DFT results

[DFT (r2SCAN)] Hg2BiI (space group P3m1): density of states within about 0.2 eV of the Fermi level = 0.399 states/eV per atom, mean Fermi velocity = 6.556 10⁵ m/s
[rSCAN] SrYPt4C4 (space group F222): density of states within about 0.2 eV of the Fermi level = 0.423 states/eV per atom